DFT results

Crystal  Case  Method  Remark  Result
the reaction Ru(C2H5)Cp(CO)2* + O* → Ru(C2H5)(CO)2* + cyclo[CH(O)CHCHCHCH]* on Ru(0001)  -  harmonic transition-state theory on optB88-vdW//rev-vdW-DF2  the same calculation in rev-vdW-DF2 missed its lab check on barriers; only an estimate, as no saddle converged  log10 of the forward rate constant in s⁻¹ (200 °C, per site at unit coverages) -2.9; log10 of the forward rate constant in s⁻¹ (300 °C, per site at unit coverages) 0.1; log10 of the forward rate constant in s⁻¹ (400 °C, per site at unit coverages) 2.3; log10 of the backward rate constant in s⁻¹ (300 °C, per site at unit coverages) 0.8
the reaction CNH* → CN* + H* on Mo(111)  -  harmonic transition-state theory on r2SCAN+rVV10//rev-vdW-DF2  the same calculation in rev-vdW-DF2 missed its lab check on barriers  log10 of the forward rate constant in s⁻¹ (200 °C) 5.2; log10 of the forward rate constant in s⁻¹ (300 °C) 6.6; log10 of the forward rate constant in s⁻¹ (400 °C) 7.6; log10 of the backward rate constant in s⁻¹ (300 °C, per site at unit coverages) -1.1
formation of CH3C(O)CC(CH3)O* and H* from acac* on the Ir(211) slab  acac: acetylacetonate  harmonic transition-state theory on optB88-vdW//rev-vdW-DF2  the same calculation in rev-vdW-DF2 missed its lab check on barriers  log10 of the forward rate constant in s⁻¹ (200 °C) 8.1; log10 of the forward rate constant in s⁻¹ (300 °C) 9.1; log10 of the forward rate constant in s⁻¹ (400 °C) 9.7; log10 of the backward rate constant in s⁻¹ (300 °C, per site at unit coverages) 4.9
Rh(211): cyclo[C(C)CHCHCHCH]* → cyclo[C(C)CCHCHCH]* + H*  -  harmonic transition-state theory on rev-vdW-DF2  this method missed its lab check on barriers  log10 of the forward rate constant in s⁻¹ (200 °C) 5.4; log10 of the forward rate constant in s⁻¹ (300 °C) 6.7; log10 of the forward rate constant in s⁻¹ (400 °C) 7.7; log10 of the backward rate constant in s⁻¹ (300 °C, per site at unit coverages) 7.7
cyclo[CH(SiI)CHCHCHCH](ads) → cyclo[CH(Si)CHCHCHCH](ads) + I(ads) over Si-terminated NiSi2 (111)  -  harmonic transition-state theory on r2SCAN+rVV10//rev-vdW-DF2  the same calculation in rev-vdW-DF2 missed its lab check on barriers  log10 of the forward rate constant in s⁻¹ (200 °C) 10.3; log10 of the forward rate constant in s⁻¹ (300 °C) 10.7; log10 of the forward rate constant in s⁻¹ (400 °C) 10.9; log10 of the backward rate constant in s⁻¹ (300 °C, per site at unit coverages) 10.2